formula, case, method, remark, shortest bond length Ti-F [Å], longest bond length Ti-F [Å], bond length Ti-O [Å], shortest bond length Ti-O (to the surface) [Å], longest bond length Ti-O (to the surface) [Å], height above the adsorbate-free surface's top heavy atom [Å]
hydroxylated anatase TiO₂(001) at a terminal OH coverage of 4.7 nm⁻², "Ti atom (in F2HOTi; bonded to 2 F and O, and to 2 O of the surface) of the adsorbed product of the step O-TiF3* + H2O → O-TiF2(OH)* + HF (earlier: TiF4 binds at O-H and loses F as HF), adsorbate coverage of 0.78 per nm²", r2SCAN+rVV10, the real surface's full reconstruction is left out; the product may have lower forms, 1.76, 1.82, 1.93, 1.80, 2.00, 1.0